First-principles data

compound & system & method & remark & change in the same atom's O 1s binding energy on introducing the defect [eV] & initial-state O 1s binding energy shift relative to the same atom in the defect-free structure [eV] & O 1s ΔBE, final-state part (with defect minus without, same atom) [eV] \\
\hline
metal-insulator-metal stack (amorphous HfO$_2$, TaN(001) electrodes, O excess of 4.8 atoms/nm²) & O atom (bonded to 2 Hf at 2.01 to 2.18 Å and 1 Ta at 2.03 Å; 2.2 Å from the defect's centre; 2.1 Å into the amorphous HfO2 from the electrode's outer plane) at interstitial H (1.8 Å into the amorphous HfO2 from the electrode's outer plane) in a stack & PBEsol ΔSCF on r2SCAN geometries & atoms' shifts narrowly missed their lab check; one small model of the interface; the stack has a lower, rebuilt form & -0.28 & -0.32 & 0.04 \\